Computed values

## NiAl (Pm-3m), Mn on Al's site
r²SCAN + defect scattering theory results
remark: not checked against measurements
residual resistivity in the dilute limit: 2.90 μΩ cm per at.%

## amorphous SiO2 with 4.1 OH per nm², band of the antisymmetric C-H stretch of CH3 bonded to N (mixed with the symmetric C-H stretch of CH3 bonded to C; 7 modes per cell) at the reacting site after the step O-H* + Hf(NEtMe)4 → O-Hf(NEtMe)3* + HNEtMe, 1.5 nm² cell
r²SCAN+rVV10 results
remark: not checked against measurements; one small patch, and a learned potential made the glass; the product may have lower forms
infrared intensity (per cell, field normal to the surface): 24 km/mol

## the gas-phase dissociative ionization e⁻ + ZnHI → ZnH⁺ + I + 2 e⁻
CCSD(T)//ωB97X-D3(BJ) results
remark: not checked against measurements
thermochemical threshold energy at 0 K: 11.26 eV

## wurtzite GaN containing 4.17 at.% scandium relative to total cations, stress-free, one quasi-random Ga46Sc2N48 cell
PBEsol results
remark: not checked against measurements
static permittivity perpendicular to c (at fixed strain): 10.27
static permittivity along c (at fixed strain): 11.44

## amorphous oxide of In and Ga in the atomic ratio 3:1, O atom (of a hydroxyl; neighbours In at 2.10 Å (which has 5 O), In at 2.24 Å (6 O); H at 0.982 Å; 0.98 Å from the defect) at interstitial H (charge -1; as a hydroxyl; nearest metals In at 2.5 Å, In at 2.5 Å, In at 2.8 Å, In at 3.0 Å and In at 3.1 Å)
r2SCAN results
remark: such values missed their lab check; a learned potential made the glass; it may ionize in a larger cell; metals trap two of the electrons, and in HSE06 such forms are almost never as stable as charge +1; includes a lasting rearrangement of the glass; the sign means little, as η is near 1
quadrupole coupling C_Q of ¹⁷O: -5.81 MHz
field-gradient asymmetry η: 0.94

## otherwise clean Si(001)-2×1 in which one C atom sits in the nearest like top site that has no bond to the site, reaction SiH2Cl* → SiH2* + Cl* (decomposition of an adsorbed fragment; the group's Cl moves to a surface Si atom that is three or more bonds from its site, and its Si atom bonds to a surface Si atom that is two bonds from its site) at the two atoms of one dimer (Si-SiH2Cl and Si-Cl), 2.36 nm² cell
r²SCAN+rVV10 results
Cl-Si distance at the transition state (a bond that the reaction forms): 2.28 Å
Si-Si distance at the transition state (a bond that the reaction forms): 3.10 Å
Si-Cl distance at the transition state (a bond that the reaction breaks): 2.53 Å
lower bound on the transition state's imaginary frequency: 179 cm-1

## an O vacancy near the interface of ZrO2/SiO2 on Si(001), 0.1 Å into the amorphous SiO2 from interface 1, the upper (001) face of Si against SiO2, at a site bonded to 2 Si, Fermi level at the VBM of Si, against O2 molecules
r2SCAN results
remark: one site in one model; not checked against measurements
formation energy (charge 0): 4.62 eV

## (110)-oriented ZnF2 surface, reaction Zn* + F* + CH4(g) → Zn(CH3)* + HF(g) at a top Zn atom (originally bonded to 5 F), 1.65 nm² cell
rev-vdW-DF2//r²SCAN+rVV10 results
remark: not checked against measurements
reaction energy of the ligand's uptake: 1.74 eV

## V_Ge near the interface of Si0.5Ge0.5 grown pseudomorphically on Si(001), 2.1 Å into the Si0.5Ge0.5 from interface 1, at a site bonded to 2 Ge + 2 Si
HSE06 results
remark: one site in one model; this method missed its lab check; includes rebonding
vertical level above valence band of Si0.5Ge0.5 (charge -1 to -2): 0.72 eV
relaxation energy after the vertical transition (charge -1 to -2): 0.27 eV
vertical level above valence band of Si0.5Ge0.5 (charge -2 to -1): 0.23 eV
relaxation energy after the vertical transition (charge -2 to -1): 0.22 eV
mass-weighted displacement ΔQ between the charge states (-1/-2): 8.2 amu^½ Å

## rearranged form of amorphous InGaZnO4 with OH, recoil ejection of OH from the surface, kick along the outward normal to the group OH as a whole, which has 1 O-Ga bond to the surface and whose O lies 1.33 Å below the highest atom, 1.16 nm² cell at 0 K, one trajectory after a recoil of 5.413 eV
r²SCAN molecular dynamics results
remark: a learned potential made the glass
force pulling the OH back (at 7.06 fs): 2.69 eV/Å
force pulling the OH back (at 15.08 fs): 2.68 eV/Å
force pulling the OH back (at 24.05 fs): 2.10 eV/Å
force pulling the OH back (at 36.05 fs): 1.06 eV/Å
force pulling the OH back (at 51.05 fs): 0.67 eV/Å
force pulling the OH back (at 69.05 fs): 0.34 eV/Å

## transfer of one N(CH3)2 ligand from adsorbed Al(N(CH3)2)I2 to the Al-terminated γ-TiAl(110) surface to leave adsorbed AlI2
harmonic transition-state theory on rev-vdW-DF2 results
remark: this method missed its lab check on barriers
log10 of the forward rate constant in s⁻¹ (200 °C): 5.4
log10 of the forward rate constant in s⁻¹ (300 °C): 6.8
log10 of the forward rate constant in s⁻¹ (400 °C): 7.8
log10 of the backward rate constant in s⁻¹ (300 °C, per site at unit coverages): 8.4
log10 of the reaction probability per collision from the gas (300 °C): 0.0

## gas-phase abstraction Ru(PhEt)(chd) + OH → Ru(cyclo[CH2CHCHCHCHCH])(PhEt) + H2O, PhEt: ethylbenzene, chd: 1,3-cyclohexadiene
PBE0-D3(BJ)//ωB97X-D3(BJ) results
remark: the same calculation in ωB97M-V missed its lab check on transition metals' reaction enthalpies
reaction enthalpy at 298 K: -129.7 kJ/mol